Q: What does DFT-PBEsol give for the (10-10) surface of ZrTa2C3 (space group P-3m1, #164) (11.0-Å-thick slab)?
A: The mean distance to the nearest neighbour is 2.114 Å, the distance between the film's outermost nuclei is 9.780 Å and the shortest distance between two atoms is 1.995 Å.